Compound	Case	Theory	Remark	Energy of reaction from the separated gas molecule and glass, negative when energetically favored [eV]
PSG with a 1:8 P:Si atomic ratio (modeled as Si$_{32}$P$_4$O$_{74}$)	reaction P=O + H2O → P(OH)-OH of one molecule with one P=O bond, at a representative 1.45 Å P=O bond, attack at the P of the PO₄ unit with bonds of 1.45, 1.55, 1.55 and 1.59 Å, double-bond O linked to 1 P	r2SCAN+rVV10	this method missed its lab check on reaction energies; the glass is a bond-switching model	0.37